crystal	symmetry	system	method	remark	result
4H-SiC	P63mc	F on C's site next to Sc on Si's site, 4H polytype, charge -1, spin 1/2, on the hexagonal site of Si and the quasi-cubic site of C, about Cs symmetry, nucleus: Si with 4 C at 1.84 to 1.89 Å, 5.16 Å from the atom with the most spin, mean of 2 alike	DD-PBE0 on HSE06 geometries	-	local spin population from Voronoi analysis 0.007 electrons
monoclinic HfO2	P21/c	In on Hf's site next to Sn on Hf's site, charge 0, spin 1/2, about C1 symmetry, nucleus: Hf with 7 O at 2.03 to 2.21 Å, 2.14 Å from the atom with the most spin	hybrid DFT (HSE06)	a lower, rearranged state exists	local spin population from Voronoi analysis -0.013 electrons; s-projected spin magnetization within the atom's PAW sphere -0.001 electrons; local p-channel spin population (PAW-sphere projection) -0.001 electrons; N_d↑ − N_d↓ in the atom's PAW sphere -0.014 electrons
HfZrO4	Pc, #7	C–Y defect pair (CO–YHf), polar orthorhombic phase, Hf and Zr in alternate (001) planes, charge 0, spin 1/2, on the O site with 2 Hf and 2 Zr at a mean 2.19 Å, about C1 symmetry, nucleus: Y with 7 O at 2.16 to 3.02 Å and 1 C at 2.61 Å, part of the defect, 2.61 Å from the atom with the most spin	DD-PBE0 on HSE06 geometries	this charge is never the stable one	local spin population from Voronoi analysis 0.027 electrons
wurtzite AlN	-	Y–Zn defect pair (YAl–ZnAl), charge +1, spin 1, about C1 symmetry, nucleus: Y with 5 N at 2.14 to 2.86 Å, part of the defect, 2.18 Å from the atom with the most spin	r2SCAN on HSE06 geometries	-	local spin population from Voronoi analysis 0.040 electrons
c-Si	-	Sb–Se defect pair (SbSi–SeSi), charge 0, spin 1/2, about C3v symmetry, nucleus: Si with 4 Si at 2.36 Å, 3.67 Å from the atom with the most spin, mean of 6 alike	r2SCAN on HSE06 geometries	probably depends on the cell's size	local spin population from Voronoi analysis 0.012 electrons
m-ZrO2	-	Al–Sc defect pair (AlZr–ScZr), charge -1, spin 1/2, about C1 symmetry, nucleus: Sc with 7 O at 2.06 to 2.37 Å, part of the defect, 2.37 Å from the atom with the most spin	r2SCAN on HSE06 geometries	this charge is never the stable one	local spin population from Voronoi analysis -0.009 electrons